Calculated properties

We ran HSE06 on r²SCAN geometries on an In atom (bonded to 6 O; 2.83 Å from the defect) at interstitial H (charge +1; as a hydroxyl; nearest metals Ga at 2.5 Å, In at 2.7 Å, In at 2.7 Å, In at 2.8 Å and Zn at 3.1 Å) in amorphous InGaZnO4 of low density (5.53 g/cm³) (remark: such values missed their lab check, which had only other elements; a learned potential made the glass) and found that its ¹¹⁵In C_Q is 207 MHz.
We ran LAK on r²SCAN geometries on an In atom (bonded to 6 O; 3.68 Å from the defect) at an O vacancy holding one H (charge -1; as H on metal; the missing O was bonded to 1 In, 1 Ga and 2 Zn; nearest metals Zn at 2.1 Å, In at 2.3 Å, Zn at 2.3 Å, Ga at 2.5 Å and Ga at 3.4 Å) in amorphous In-Ga-Zn oxide (In:Ga:Zn = 1:1:2) (remark: such values missed their lab check, which had only other elements; a learned potential made the glass; metals trap two of the electrons, and in HSE06 such forms are almost never as stable as charge +1; includes a lasting rearrangement of the glass) and found that its ¹¹⁵In C_Q is 181 MHz.
When an In atom (bonded to 6 O at 2.08 to 2.37 Å) (the higher in coupling of 2 such) in amorphous In-Ga mixed oxide with a molar In-to-Ga ratio of 3:1 (defect-free, melt-quenched sample 3) is calculated with LAK on r²SCAN geometries (remark: such values missed their lab check, which had only other elements; a learned potential made the glass; the sign means little, as η is near 1), the ¹¹⁵In C_Q is 220 MHz.
We ran r²SCAN with semicore states on an In atom (bonded to 5 O at 2.04 to 2.27 Å) in amorphous In-Ga-Zn-O (In:Ga:Zn = 2:1:1) (defect-free, melt-quenched sample 6) (remark: such values missed their lab check, which had only other elements; a learned potential made the glass) and found that its ¹¹⁵In C_Q is 211 MHz.